Calculated properties

Crystal; Symmetry; Case; Method; Remark; Result
diamond-cubic silicon; -; Ar hopping between interstitial positions, neutral charge state; HSE06; -; 3D migration energy barrier Em 1.27 eV
zincblende cadmium selenide; F-43m, #216; Va(Cd) migration, ion charge: 2, path: the easiest; r2SCAN+rVV10 on a learned potential's paths; -; migration barrier 0.86 eV
zincblende gallium arsenide; -; Ga-vacancy-assisted migration of Ga-site Si, 2- charge state; HSE06; -; "3D migration energy barrier Em 2.57 eV; maximum saddle-point energy of jumps in which the solute moves 2.57 eV"
In2O3; -; Zn migration by the interstitial mechanism, bixbyite, charge +2; r2SCAN; this method missed its lab check; energy barrier for migration in three dimensions 0.45 eV
SrMg2Bi2; P-3m1, #164; Va(Mg) migration, ion charge: 2, path: the easiest; r2SCAN+rVV10 on a learned potential's paths; -; migration barrier 0.60 eV
Ruddlesden-Popper strontium orthotitanate; -; Va(Sr) migration, ion charge: 2, path: the easiest; HSE06 on a learned potential's paths; -; migration barrier 1.73 eV
rutile MgF2; P42/mnm; F migration by the interstitial mechanism, charge: -1, path: the easiest; HSE06 on a learned potential's paths; -; migration barrier 0.00 eV
Ta; Im-3m; B migration by the interstitial mechanism, bcc; r2SCAN; -; 3D migration energy barrier Em 1.05 eV
TaC; Fm-3m; Nb migration by the vacancy mechanism, rock-salt, on Ta's site, paired with a vacancy of Ta; r2SCAN; -; "3D migration energy barrier Em 5.33 eV; maximum saddle-point energy of jumps in which the solute moves 5.19 eV"
GeO2; P42/mnm; Ag migration by the interstitial mechanism, rutile, charge +2, unpaired electrons: 1; HSE06; -; energy barrier for migration along [0 0 1] 0.33 eV
RbS3; P2_1/c, #14; Va(Rb) migration, ion charge: 1, path: the easiest; HSE06 on a learned potential's paths; -; migration barrier 0.44 eV
SnO2; -; C migration by the interstitial mechanism, rutile, charge +4; HSE06; this method missed its lab check; migration energy barrier in the [0 0 1] direction 0.99 eV
CdTe; -; In migration by the interstitial mechanism, zinc-blende, charge +3; RPA+ on HSE06's orbitals; "In r2SCAN a form with the displaced host atom further from the guest, or the host further rearranged, lies up to 0.6 eV below the lowest compact form; this method missed its lab check"; energy barrier for migration in three dimensions 0.97 eV
La2Zr2O7; Fd-3m; La migration by the vacancy mechanism, charge: 3, path: the easiest; HSE06 on a learned potential's paths; -; migration barrier 2.65 eV
hexagonal perovskite barium nickelate; -; Ba hopping between interstitial positions, ion charge: 2, path: the easiest; r2SCAN+U on a learned potential's paths; -; migration barrier 1.27 eV
silver thiophosphate; P-43n, #218; Va(Ag) migration, ion charge: 1, path: the easiest; r2SCAN on a learned potential's paths; -; migration barrier 0.16 eV
Ti6O; P-31c, #163; Va(O) migration, path: the easiest; r2SCAN on a learned potential's paths; -; migration barrier 2.51 eV
4H-silicon carbide; -; C-vacancy-assisted migration of C-site N, 1- charge state; HSE06; this method missed its lab check; migration barrier in the (0 0 1) plane 3.84 eV
B2 MgAg; -; Ag hopping between interstitial positions, path: the easiest; r2SCAN on a learned potential's paths; -; migration barrier 0.09 eV
wurtzite gallium nitride; -; In hopping between interstitial positions, 1+ charge state; HSE06; "In r2SCAN a form with the displaced host atom further from the guest, or the host further rearranged, lies up to 0.2 eV below the lowest compact form; this method missed its lab check"; migration barrier in the (0 0 1) plane 1.52 eV
zincblende aluminum arsenide; -; W hopping between interstitial positions, neutral charge state; RPA+ on HSE06's orbitals; "At the highest saddle the closed shell isn't the lowest electronic state; If the spin changes on the way, to 2 unpaired electrons, the barrier in r2SCAN could be as low as 2.65 eV"; energy barrier for migration in three dimensions 2.99 eV
LiBr·H2O; Cmcm, #63; Li hopping between interstitial positions, ion charge: 1, path: the easiest; r2SCAN on a learned potential's paths; -; migration barrier 0.28 eV
monoclinic hafnium oxide; -; Fe hopping between interstitial positions, 3+ charge state, unpaired electrons: 3; r2SCAN; "If the spin changes on the way, to 5 unpaired electrons, the barrier in r2SCAN could be as low as 3.09 eV; If the spin changes on the way, to 5 unpaired electrons, the barrier in HSE06 could be as low as 2.86 eV"; 3D migration energy barrier Em 3.42 eV
TiSn3O8; Immm, #71; Va(O) migration, ion charge: -2, path: the easiest; HSE06 on a learned potential's paths; -; migration barrier 1.22 eV
zincblende gallium antimonide; -; Na hopping between interstitial positions, 1+ charge state; r2SCAN; -; 3D migration energy barrier Em 0.94 eV
C; -; Zn migration by the interstitial mechanism, diamond-cubic, charge 0; RPA+ on r2SCAN's orbitals; "At the lowest form the closed shell isn't the lowest electronic state; In r2SCAN, at the lowest form, the triplet lies only -0.04 eV from the closed shell before it relaxes, and no path was calculated in it; r2SCAN's gap at that k-point is only 0.16 eV in one structure, and the RPA is unsure at small gaps"; migration energy barrier in the [1 0 -1] direction 1.72 eV
bismuth copper oxytelluride; P4/nmm, #129; Cu hopping between interstitial positions, ion charge: 1, path: the easiest; r2SCAN on a learned potential's paths; -; migration barrier 0.10 eV
WS2; -; Fe migration by the interstitial mechanism, bulk 2H, charge 0, unpaired electrons: 2; RPA+ on r2SCAN's orbitals; "r2SCAN's gap at that k-point is only 0.49 eV in one structure, and the RPA is unsure at small gaps; this method missed its lab check"; migration barrier in the (0 0 1) plane 0.59 eV
zincblende boron nitride; -; Pt hopping between interstitial positions, neutral charge state; r2SCAN; this method missed its lab check; energy barrier for migration in three dimensions 4.33 eV
Ge; -; Ca migration by the interstitial mechanism, diamond-cubic, charge +2; RPA+ on HSE06's orbitals; The program warned of gap_may_close; energy barrier for migration in three dimensions 1.44 eV
tetragonal tin monoxide; -; H hopping between interstitial positions, 1+ charge state; r2SCAN; this method missed its lab check; migration barrier in the (0 0 1) plane 0.40 eV
rocksalt magnesium oxide; -; F hopping between interstitial positions, 1+ charge state; r2SCAN; At the highest saddle the closed shell isn't the lowest electronic state; 3D migration energy barrier Em 2.46 eV